First-principles data

crystal & case & theory & remark & log10(k1/s⁻¹), forward step, T = 200 °C & log10(k1/s⁻¹), forward step, T = 300 °C & log10(k1/s⁻¹), forward step, T = 400 °C \\
\hline
reaction Rh(CH2CHCHCH2)(Cp)* → Rh(CH2CHCHCH2)* + (Cp)* on Rh(111) precovered with 10.2 O per nm² & slab area 1.57 × 10⁻¹⁴ cm² per cell & harmonic transition-state theory on optB88-vdW//rev-vdW-DF2 & the same calculation in rev-vdW-DF2 missed its lab check on clean surfaces' barriers; an adsorbate's ring lies on the surface, and has nearly left its metal; the saddle has no imaginary mode on a rigid slab; may be too fast, as any rise to the separated fragments isn't counted & 11.4 & 11.7 & 11.9 \\